First-principles data

Within r2SCAN shifted to the HSE06 gap, Cd₂UOsO₈ [Cmmm] is found to have a refractive index along the a axis at 589 nm of 2.61, a refractive index n_b at 589 nm of 2.09 and a c-axis refractive index at 589 nm of 2.76.
Within r²SCAN, Ce6B2C3Br3 [P2/m] is found to have a per-atom electron population of the occupied C(2p) states of 3.1, a mean energy of the filled carbon 2p states measured from the Fermi level of -2.68 eV, a per-atom electron population of the occupied Br(4p) states of 5.3 and a mean energy of the filled bromine 4p states measured from the Fermi level of -5.74 eV.
Within r²SCAN, Pd₇Zn [I4/mmm] is found to have an E_form of -0.18 eV/atom.
BaLa₂WO₇ [P2₁/c] was studied in HSE, where its calculated energy band gap equals 4.44 eV.
RaMn₂Cm₂O₇ [I4/mmm] was studied in r2SCAN+U, where its volume per atom equals 13.2 Å³ per atom.
ScHfCoCu [F4̄3m] was studied in r²SCAN, where its absorption cross section per unit volume of a small sphere in water from 400 to 700 nm equals 19 μm²/μm³ and its absorption cross section per unit volume of a small sphere in water from 700 to 1350 nm equals 8.1 μm²/μm³.
Within r2SCAN+U+rVV10, FeBr₂F₂ [Cmmm] is found to have a per-atom electron population of the occupied Fe(3d) states of 5.7, a mean energy of the filled iron 3d states measured from the Fermi level of -7.49 eV, a per-atom electron population of the occupied Br(4p) states of 5.2, a mean energy of the filled bromine 4p states measured from the Fermi level of -2.39 eV, a per-atom electron population of the occupied F(2p) states of 5.6 and a mean energy of the filled fluorine 2p states measured from the Fermi level of -5.43 eV.
Within r²SCAN, BaNiZnGa₂ [P4/mmm] is found to have a volume per atom of 20.9 Å³ per atom.
Within r²SCAN, TlNiUS₃ [Cmcm] is found to have a minimum Ni–S interatomic distance of 2.26 angstrom, a minimum U–S interatomic distance of 2.67 angstrom and a minimum Tl–S interatomic distance of 3.27 angstrom.
Within r2SCAN+U, Na₂InUCl₈ [P2/m] is found to have a volume per atom of 27.6 Å³ per atom.
Within r²SCAN, Ga-jadeite (NaGaSi₂O₆) is found to have an electron effective mass along a direction 9° from [100] of 0.41 m0, a b-axis electron effective mass of 0.44 m0 and an electron effective mass at 9° from c* of 0.47 m0.
Within r2SCAN+U+rVV10, Fe2OBr3 [C2/m] is found to have a magnetization M of 0.00 Bohr magnetons per atom.
Within r2SCAN+rVV10, CsSbCl₆ (cesium hexachloroantimonate) [C2/c] is found to have an average QTAIM atomic volume of Cs of 36.4 Å³, an average QTAIM atomic volume of Sb of 12.2 Å³ and an average QTAIM atomic volume of Cl of 30.5 Å³.
Within r²SCAN, Y₂Ni₅Ga₄ [Fmmm] is found to have a volume per atom of 15.7 Å³ per atom.
Within r2SCAN+U, Ca2NiSbO6 [P21/m] is found to have a J_s of 0.10 T and a spin polarisation at the Fermi level of 100 %.
Sc4AsO2 [Cccm] was studied in r²SCAN, where its Bader partial charge averaged over Sc sites equals 1.33 e, its Bader partial charge averaged over As sites equals -2.21 e and its Bader partial charge averaged over O sites equals -1.45 e.